Ni3 Ti2 Zn2 in R-3m by r2SCAN => interband ε2 (0.5 eV) 50, interband ε2 (0.75 eV) 47, interband ε2 (1 eV) 39, interband ε2 (1.25 eV) 31, interband ε2 (1.5 eV) 23, interband ε2 (2 eV) 18
As1 Rh1 Sn1 in P2_1/c by r2SCAN => mean Bader basin volume (Rh) 18.6 Å³, mean Bader basin volume (Sn) 21.3 Å³, mean Bader basin volume (As) 20.2 Å³